formula	space group	system	functional	remark	result
LiCa2Si3	Pnnm	r2SCAN-relaxed structure, c < a < b	PBEsol	-	ballistic-limit conductance per cross-sectional area, current crossing the (001) plane 0.304 ×10¹⁵ S/m²; ballistic-limit conductance per cross-sectional area, current crossing the (100) plane 0.136 ×10¹⁵ S/m²; ballistic-limit conductance per cross-sectional area, current crossing the (010) plane 0.0447 ×10¹⁵ S/m²; ballistic-limit conductance per cross-sectional area, current crossing the (110) plane 0.103 ×10¹⁵ S/m²; ballistic-limit conductance per cross-sectional area, current crossing the (101) plane 0.285 ×10¹⁵ S/m²; ballistic-limit conductance per cross-sectional area, current crossing the (011) plane 0.283 ×10¹⁵ S/m²
δ-Ni3Sb	-	with lattice parameters ordered a < b	r2SCAN + SOC	not checked against measurements	ballistic-limit conductance per cross-sectional area, current crossing the (001) plane 0.848 ×10¹⁵ S/m²; ballistic-limit conductance per cross-sectional area, current crossing the (100) plane 0.960 ×10¹⁵ S/m²; ballistic-limit conductance per cross-sectional area, current crossing the (010) plane 0.725 ×10¹⁵ S/m²; ballistic-limit conductance per cross-sectional area, current crossing the (110) plane 0.912 ×10¹⁵ S/m²; ballistic-limit conductance per cross-sectional area, current crossing the (101) plane 0.947 ×10¹⁵ S/m²; ballistic-limit conductance per cross-sectional area, current crossing the (011) plane 0.785 ×10¹⁵ S/m²
Mg2Ir5GeB2	P4/mbm	r2SCAN lattice parameters and atomic positions	HSE06	-	ballistic-limit conductance per cross-sectional area, current crossing the (001) plane 0.367 ×10¹⁵ S/m²; ballistic-limit conductance per cross-sectional area, current crossing the (100) plane 0.207 ×10¹⁵ S/m²; ballistic-limit conductance per cross-sectional area, current crossing the (110) plane 0.198 ×10¹⁵ S/m²; ballistic-limit conductance per cross-sectional area, current crossing the (101) plane 0.357 ×10¹⁵ S/m²; ballistic-limit conductance per cross-sectional area, current crossing the (111) plane 0.349 ×10¹⁵ S/m²
Cr5B3	I4/mcm	r2SCAN lattice parameters and atomic positions	PBEsol	-	ballistic-limit conductance per cross-sectional area, current crossing the (001) plane 1.01 ×10¹⁵ S/m²; ballistic-limit conductance per cross-sectional area, current crossing the (100) plane 0.949 ×10¹⁵ S/m²; ballistic-limit conductance per cross-sectional area, current crossing the (110) plane 0.937 ×10¹⁵ S/m²; ballistic-limit conductance per cross-sectional area, current crossing the (101) plane 0.983 ×10¹⁵ S/m²; ballistic-limit conductance per cross-sectional area, current crossing the (111) plane 0.972 ×10¹⁵ S/m²
body-centered cubic vanadium	-	r2SCAN lattice parameters and atomic positions	PBEsol	-	ballistic-limit conductance per cross-sectional area, current crossing the (001) plane 2.23 ×10¹⁵ S/m²; ballistic-limit conductance per cross-sectional area, current crossing the (110) plane 2.15 ×10¹⁵ S/m²; ballistic-limit conductance per cross-sectional area, current crossing the (111) plane 2.15 ×10¹⁵ S/m²
CaNiGe2	Cmcm	r2SCAN-relaxed structure, c < a < b	LAK	-	ballistic-limit conductance per cross-sectional area, current crossing the (001) plane 0.632 ×10¹⁵ S/m²; ballistic-limit conductance per cross-sectional area, current crossing the (100) plane 0.526 ×10¹⁵ S/m²; ballistic-limit conductance per cross-sectional area, current crossing the (010) plane 0.430 ×10¹⁵ S/m²; ballistic-limit conductance per cross-sectional area, current crossing the (110) plane 0.529 ×10¹⁵ S/m²; ballistic-limit conductance per cross-sectional area, current crossing the (101) plane 0.582 ×10¹⁵ S/m²; ballistic-limit conductance per cross-sectional area, current crossing the (011) plane 0.624 ×10¹⁵ S/m²
La2Ni2Zn	Immm	relaxed using the r2SCAN functional, a the shortest axis and c the longest	PBEsol	-	ballistic-limit conductance per cross-sectional area, current crossing the (001) plane 0.385 ×10¹⁵ S/m²; ballistic-limit conductance per cross-sectional area, current crossing the (100) plane 0.558 ×10¹⁵ S/m²; ballistic-limit conductance per cross-sectional area, current crossing the (010) plane 0.518 ×10¹⁵ S/m²; ballistic-limit conductance per cross-sectional area, current crossing the (110) plane 0.534 ×10¹⁵ S/m²; ballistic-limit conductance per cross-sectional area, current crossing the (101) plane 0.531 ×10¹⁵ S/m²; ballistic-limit conductance per cross-sectional area, current crossing the (011) plane 0.498 ×10¹⁵ S/m²
SrSn	Cmcm	r2SCAN-relaxed structure, c < a < b	r²SCAN	-	ballistic-limit conductance per cross-sectional area, current crossing the (111) plane 0.211 ×10¹⁵ S/m²
YRh5	P6/mmm	r2SCAN lattice parameters and atomic positions	HSE06	-	ballistic-limit conductance per cross-sectional area, current crossing the (0001) plane 1.18 ×10¹⁵ S/m²; ballistic-limit conductance per cross-sectional area, current crossing the (10-10) plane 0.823 ×10¹⁵ S/m²; ballistic-limit conductance per cross-sectional area, current crossing the (11-20) plane 0.863 ×10¹⁵ S/m²; ballistic-limit conductance per cross-sectional area, current crossing the (10-11) plane 1.14 ×10¹⁵ S/m²
ZrSn2	Fddd	relaxed using the r2SCAN functional, a the shortest axis and c the longest	PBEsol	-	ballistic-limit conductance per cross-sectional area, current crossing the (001) plane 0.380 ×10¹⁵ S/m²; ballistic-limit conductance per cross-sectional area, current crossing the (100) plane 0.463 ×10¹⁵ S/m²; ballistic-limit conductance per cross-sectional area, current crossing the (010) plane 0.404 ×10¹⁵ S/m²; ballistic-limit conductance per cross-sectional area, current crossing the (110) plane 0.446 ×10¹⁵ S/m²; ballistic-limit conductance per cross-sectional area, current crossing the (101) plane 0.438 ×10¹⁵ S/m²; ballistic-limit conductance per cross-sectional area, current crossing the (011) plane 0.423 ×10¹⁵ S/m²
InBi	P4/nmm	r2SCAN structure	r²SCAN	without dispersion, so weakly bound layers or chains may lie too far apart	ballistic-limit conductance per cross-sectional area, current crossing the (001) plane 0.173 ×10¹⁵ S/m²; ballistic-limit conductance per cross-sectional area, current crossing the (100) plane 0.214 ×10¹⁵ S/m²; ballistic-limit conductance per cross-sectional area, current crossing the (110) plane 0.231 ×10¹⁵ S/m²; ballistic-limit conductance per cross-sectional area, current crossing the (101) plane 0.207 ×10¹⁵ S/m²; ballistic-limit conductance per cross-sectional area, current crossing the (111) plane 0.227 ×10¹⁵ S/m²
orthorhombic rhodium germanide	-	r2SCAN-optimized geometry with lattice parameters b < a < c	r²SCAN	-	ballistic-limit conductance per cross-sectional area, current crossing the (111) plane 0.656 ×10¹⁵ S/m²
rock-salt LaSb	Fm-3m	r2SCAN structure	r2SCAN + SOC	without dispersion, so weakly bound layers or chains may lie too far apart; its Fermi surface is small, so slight doping could change this greatly	ballistic-limit conductance per cross-sectional area, current crossing the (001) plane 0.0397 ×10¹⁵ S/m²; ballistic-limit conductance per cross-sectional area, current crossing the (110) plane 0.0404 ×10¹⁵ S/m²; ballistic-limit conductance per cross-sectional area, current crossing the (111) plane 0.0413 ×10¹⁵ S/m²
LaNi2Sn2	P4/nmm	r2SCAN lattice parameters and atomic positions	LAK	-	ballistic-limit conductance per cross-sectional area, current crossing the (001) plane 0.449 ×10¹⁵ S/m²; ballistic-limit conductance per cross-sectional area, current crossing the (100) plane 0.594 ×10¹⁵ S/m²; ballistic-limit conductance per cross-sectional area, current crossing the (110) plane 0.607 ×10¹⁵ S/m²; ballistic-limit conductance per cross-sectional area, current crossing the (101) plane 0.591 ×10¹⁵ S/m²; ballistic-limit conductance per cross-sectional area, current crossing the (111) plane 0.600 ×10¹⁵ S/m²
LaRhIn2	Cmcm	DFT-r2SCAN optimised structure, a0 < c0 < b0	LAK	-	ballistic-limit conductance per cross-sectional area, current crossing the (111) plane 0.362 ×10¹⁵ S/m²
Pt2NiGe	Fmmm	relaxed using the r2SCAN functional, a the shortest axis and c the longest	r2SCAN + SOC	-	ballistic-limit conductance per cross-sectional area, current crossing the (001) plane 0.125 ×10¹⁵ S/m²; ballistic-limit conductance per cross-sectional area, current crossing the (100) plane 0.105 ×10¹⁵ S/m²; ballistic-limit conductance per cross-sectional area, current crossing the (010) plane 0.123 ×10¹⁵ S/m²; ballistic-limit conductance per cross-sectional area, current crossing the (110) plane 0.126 ×10¹⁵ S/m²; ballistic-limit conductance per cross-sectional area, current crossing the (101) plane 0.121 ×10¹⁵ S/m²; ballistic-limit conductance per cross-sectional area, current crossing the (011) plane 0.129 ×10¹⁵ S/m²